## GaRu4Y4 (No. 12), on the lattice of Y4Co4Ga
SevenNet-0 (machine-learned potential) results
shear modulus (Hill average): 22.06 GPa
Young's modulus (Hill average): 62.98 GPa
Poisson's ratio (Hill average): 0.427
longitudinal speed of sound in a polycrystal: 4.676 km/s
transverse speed of sound in a polycrystal: 1.665 km/s
elastic Debye temperature: 210.2 K

## Hg2Pb6TeSSe6 (No. 107)
r2SCAN results
density of states within about 0.4 eV of the Fermi level: 0.209 states/eV per atom

## GST-124 (No. 160), +2.25% shear strain between [1-100] and [0001]
BEEF-vdW results
energy relative to the unstrained cell: 0.425 meV/atom
shear stress: 0.178 GPa

## ilmenite-type zinc metasilicate (No. 148)
PBEsol results
hole mass (harmonic mean over directions): 2.213 m_e